RuRhCuSi in F-43m / r2SCAN / volume per atom 12.4 Å3/atom
PdPtZn in Cmcm / r2SCAN / volume per atom 14.3 Å3/atom
Cs2Zn3I8 in Cm / r²SCAN+rVV10 / volume per atom 40.9 Å3/atom
FrPaTe3 in Pm-3m / r²SCAN+rVV10 / volume per atom 41.5 Å3/atom